MACE-MPA-0 (machine-learned potential) gives trigonal SnGeSi$_{2}$S$_{8}$ (P3, No. 143) a formation energy of -0.3 eV/atom.